DFT results

Formula	System	Method	Remark	Result
interstitial-type O defect near the boundary of non-crystalline Al2O3 on non-crystalline InGa3Zn2O8	0.2 Å inside a-InGa3Zn2O8 from interface 1, coordinated by 1 O (q = +2) or by 2 Ga and 2 Zn (q = -2)	HISS	one site in one model; includes a wider rearrangement of the stack; the defect moves or rebonds away from this site; the same calculation in HSE06 missed its lab check	+1/0 trap level above the valence band edge of amorphous InGa3Zn2O8 2.09 eV
parallel bilayer of GaSe-type AlS on PtS2 sliding from AbC AbbA to AbC BccB stacking	stacking sequence read from the bottom up, capital letters denote anions, lattice-matched by strain	LDA	not checked against measurements	lattice parameter 3.516 Å; change in electrostatic potential difference across the slab (vacuum above minus vacuum below) -183.3 mV; magnitude of ΔP_2D/2 on switching (out-of-plane dipole per unit area) 0.811 pC/m; sliding barrier height leaving AbC AbbA stacking 18.46 meV per unit cell; energy barrier per interface area for sliding out of AbC AbbA stacking 1.724 meV/Å^2; sliding barrier height leaving AbC BccB stacking 13.73 meV per unit cell
Σ5 (310)[001] symmetric tilt grain boundary of Cu3Au-type Al3Sc with substitutional W on Sc sites	segregant areal density 1.89 nm^-2	r2SCAN	-	minimum W-Al distance 2.71 Å; minimum W-Sc distance 3.37 Å; expansion normal to the boundary relative to the clean boundary -0.12 Å
interstitial V in amorphous Si3N4	q = +3 e, Fermi level in mid-gap, arithmetic mean over the global-minimum sites of the cells	r2SCAN+rVV10 on r2SCAN geometries	not checked against measurements; a learned potential made the glass; the guest binds to a flaw of the glass in some cells	solution energy with respect to elemental bulk V 2.03 eV; solution energy with a gas-phase V atom as reference -2.88 eV